{"formula": "amorphous indium zinc oxide with an atomic In:Zn ratio of 5:1", "case": "O atom (bonded to 3 In and 1 Zn; 3.00 Å from the defect) at interstitial H (charge -1; as H on metal; nearest metals In at 1.8 Å, In at 1.9 Å, Zn at 2.2 Å, Zn at 3.5 Å and In at 3.5 Å)", "xc": "LAK on r2SCAN geometries", "remark": "such values missed their lab check; a learned potential made the glass; usually not the lowest form at this charge; the sign means little, as η is near 1", "nuclear quadrupole coupling constant C_Q of ¹⁷O [MHz]": 1.47}
{"formula": "amorphous In-Ga-Zn oxide (In:Ga:Zn = 5:1:6)", "case": "O atom (bonded to 1 In, 1 Ga and 2 Zn at 1.82 to 2.29 Å), defect-free, quenched sample 5", "xc": "r2SCAN with semicore states", "remark": "such values missed their lab check; a learned potential made the glass", "nuclear quadrupole coupling constant C_Q of ¹⁷O [MHz]": -2.91}
{"formula": "α-Al2O3", "case": "Ga substituting for Al adjacent to N substituting for O, charge +2, spin 1/2, about C1 symmetry, nucleus: Al with 5 O at 1.84 to 1.98 Å and 1 N at 1.96 Å, 1.96 Å from the atom with the most spin", "xc": "PBEsol on HSE06 geometries", "remark": "the isotropic part lacks core polarization", "isotropic component of the aluminum-27 hyperfine interaction [MHz]": -17.2, "²⁷Al anisotropic hyperfine constant b (A∥ = a + 2b) [MHz]": 0.51}
{"formula": "Si(100)-(2×1):H surface (one H per dimer atom) after substitution of I for H at 3.4 sites/nm²", "case": "recoil ejection of SiI from the surface, kick along the outward normal to the group SiI as a whole, which has 3 Si-Si bonds to the surface and whose Si lies 2.27 Å below the highest atom, 1.18 nm² cell at 0 K, one trajectory after a recoil of 31.27 eV, the departing fragment being the kicked atoms with any ligands that hung on them, less any that have broken away", "xc": "r2SCAN molecular dynamics", "sphere-projected magnetic moment of the leaving fragment at 8.52 fs [μ_B]": 0.00, "sphere-projected magnetic moment of the leaving fragment at 17.23 fs [μ_B]": 0.00, "sphere-projected magnetic moment of the leaving fragment at 26.04 fs [μ_B]": 0.00, "sphere-projected magnetic moment of the leaving fragment at 34.98 fs [μ_B]": 0.38, "sphere-projected magnetic moment of the leaving fragment at 44.04 fs [μ_B]": 0.08, "sphere-projected magnetic moment of the leaving fragment at 53.25 fs [μ_B]": 0.00}
{"formula": "reaction SiH2I2* → SiH2I* + I* on Si-terminated C54-TiSi2(111) precovered with 3.9 (Cp) per nm²", "case": "1.82 nm² surface supercell", "xc": "harmonic transition-state theory on optB88-vdW//rev-vdW-DF2", "remark": "the same calculation in rev-vdW-DF2 missed its lab check on clean surfaces' barriers; the layer has a lower arrangement that the search missed; the barrier may be far too high, as the top wasn't joined to the reactant; any barrier to entering the layer is left out; no saddle, as the path falls straight to the products", "log10 of the reactive sticking coefficient at 300 °C, neglecting site blocking by the layer": -9.4}
{"formula": "gaseous RuH(PF3)2", "case": "name: hydridobis(trifluorophosphine)ruthenium", "xc": "binary-encounter-Bethe (BEB) theory on G0W0 levels//ωB97X-D3(BJ)", "remark": "not checked against measurements", "Maxwell-averaged electron ionisation rate coefficient ⟨σv⟩ at T_e = 2 eV [m³/s]": 5.6e-16, "Maxwell-averaged electron ionisation rate coefficient ⟨σv⟩ at T_e = 3 eV [m³/s]": 3.7e-15, "Maxwell-averaged electron ionisation rate coefficient ⟨σv⟩ at T_e = 5 eV [m³/s]": 2.2e-14, "Maxwell-averaged electron ionisation rate coefficient ⟨σv⟩ at T_e = 10 eV [m³/s]": 1.1e-13}
{"formula": "post-reactive complex for Ti(CH3)2F2 + Al(CH3)3 → Ti(CH3)3F + Al(CH3)2F (ligand exchange, gas phase)", "case": "total electron spin 0", "xc": "ωB97X-D3(BJ)", "titanium–fluorine distance for the bond that the reaction cleaves [Å]": 2.04, "Ti-F MBO (bond broken on reaction)": 0.37, "aluminum–carbon distance for the bond that the reaction cleaves [Å]": 4.35, "Al-C MBO (bond broken on reaction)": 0.00, "Ti-C internuclear distance for the bond formed in going from reactants to products [Å]": 2.04, "Mayer bond order of the Ti–C bond formed in the reaction": 1.19}
{"formula": "solid phase of HgI2", "case": "layered P42/nmc structure, 2 f.u. per primitive cell", "xc": "r2SCAN+rVV10//rev-vdW-DF2", "remark": "the same calculation in rev-vdW-DF2 missed its lab check on differences between like compounds; melting and decomposition are ignored; the volume may be wrong, to judge by measurements", "decadic logarithm of the saturation pressure p_sat in Pa at 25 °C": -2.2, "decadic logarithm of the saturation pressure p_sat in Pa at 100 °C": 0.8, "decadic logarithm of the saturation pressure p_sat in Pa at 150 °C": 2.3, "decadic logarithm of the saturation pressure p_sat in Pa at 200 °C": 3.4, "sublimation point at 1 Torr [K]": 418}
{"formula": "CoSi2 (cobalt silicide)", "sg": "#225", "case": "H interstitial, another low-energy site, H with 2 Si and 2 Co neighbors, 1.33 Å from the nearest ideal Si lattice position", "xc": "r²SCAN", "shortest H-Si interatomic distance [Å]": 1.63, "shortest H-Co interatomic distance [Å]": 1.75}
{"formula": "InP (indium phosphide)", "case": "Be substituting for In adjacent to O substituting for P, defect charge +2, Cs point symmetry", "xc": "r²SCAN", "Be-O bond distance at the defect in the 64-site cell with one k-point [Å]": 1.487, "total spin moment m_spin [μ_B]": 0}
{"formula": "clean Nb(110)", "case": "Mo atom (in Cl4Mo; bonded to 4 Cl, and to 4 Nb of the surface) of the adsorbed product of the step MoCl5 → MoCl4* + Cl*, adsorbate coverage of 0.81 per nm²", "xc": "r2SCAN ΔSCF on r2SCAN+rVV10 geometries", "remark": "its lab check passed, but had no case like this; its calibration, in a metal, may not carry over; the product may have lower forms; less sure for a transition metal in a compound", "Mo 3d5/2 core-level binding energy (CLBE, Fermi-level reference, aligned to one measured peak) [eV]": 227.41}
{"formula": "V_Si near the nitrided SiO2/4H-SiC interface on the polar faces", "case": "3.8 Å into the 4H-SiC from interface 2, the C face, (000-1), of 4H-SiC against nitrided SiO2, at a site bonded to 4 C", "xc": "r²SCAN", "remark": "one site in one model; the defect moves or rebonds away from this site; its rebonding leaves an atom further out short of a bond; the same calculation in HSE06 missed its lab check", "(+2/+1) charge transition level above the VBM of 4H-SiC [eV]": 0.84, "(+1/-1) charge transition level above the VBM of 4H-SiC [eV]": 1.45}
{"formula": "the reaction Al(iPr-amd)(C2H5)* → Al(C2H5)* + iPr-amd* on Al/Cu-terminated θ-CuAl2(101)", "case": "iPr-amd: N,N'-diisopropylacetamidinate", "xc": "harmonic transition-state theory on optB88-vdW//rev-vdW-DF2", "remark": "the same calculation in rev-vdW-DF2 missed its lab check on barriers; a much lower path may exist; DFT didn't follow the whole path", "log10(k_1/s⁻¹), forward step, T = 200 °C": -0.4, "log10(k_1/s⁻¹), forward step, T = 300 °C": 1.8, "log10(k_1/s⁻¹), forward step, T = 400 °C": 3.4, "log10 of the reverse rate constant in s⁻¹ at 300 °C, per site at unit coverages": 4.9}
{"formula": "non-crystalline Sc2Al", "case": "quenched from the melt", "xc": "PBEsol", "remark": "a learned potential made the glass", "Fermi-level density of states [states/(eV atom)]": 1.2, "E − E(P63/mmc crystal) [eV atom⁻¹]": 0.162}
{"formula": "wurtzite ZnO (0001) slab model (space group P63mc, 7 cation layers, no substrate)", "case": "2×2 supercell, 2 OH⁻ added on the face P points toward and 2 H⁺ on the opposite face, 1 substitutional Be_Zn per 36 Å² in the outermost cation layer of the face P points toward", "xc": "r2SCAN+rVV10", "remark": "not checked against measurements", "solution energy (taking up wurtzite BeO and giving off wurtzite ZnO) [eV per Be]": 0.543}
{"formula": "reaction HCOOH* → HCO* + OH* on Ru(10-15) precovered with 1.2 dmbd per nm²", "case": "1.69 nm² cell, dmbd: 2,3-dimethylbutadiene", "xc": "RPBE//rev-vdW-DF2", "remark": "any barrier to entering the layer is left out", "saddle-point energy with respect to the gaseous reactant [eV]": -0.08}